## CCHCHCHCHC(a) → CCHCHCHCC(a) + H(a) on the Ir(111) facet
harmonic transition-state theory on rev-vdW-DF2 results
remark: this method missed its lab check on barriers
log10 kf(200 °C) in s⁻¹: -1.3
log10 kf(300 °C) in s⁻¹: 1.4
log10 kf(400 °C) in s⁻¹: 3.4
log10 of the reverse rate constant in s⁻¹ at 300 °C, per site at unit coverages: 3.5

## reaction Co(Me-amd)2* + H* → Co(Me-amd)* + HMe-amd* on Al/Co-terminated CoAl(110), HMe-amd: N,N'-dimethylacetamidine, Me-amd: N,N'-dimethylacetamidinate
harmonic transition-state theory on rev-vdW-DF2 results
remark: this method missed its lab check on barriers; the saddle has no imaginary mode on a rigid slab; the program warned about an electronic state; the saddle is only one stage's, and another may be higher; DFT didn't follow the whole path
log10 k_fwd (s⁻¹ per site, unit coverages) at 200 °C: -10.1
log10 k_fwd (s⁻¹ per site, unit coverages) at 300 °C: -6.2
log10 k_fwd (s⁻¹ per site, unit coverages) at 400 °C: -3.4
log10 of the reverse rate constant in s⁻¹ at 300 °C, per site at unit coverages: -0.1